Computed values

InGaZnO$_4$ in the amorphous phase, O atom (bonded to 2 In and 1 Ga at 1.81 to 2.10 Å), defect-free, melt-quenched sample 8 by HSE06 on r2SCAN geometries (remark: such values missed their lab check; a learned potential made the glass) => ¹⁷O C_Q 5.89 MHz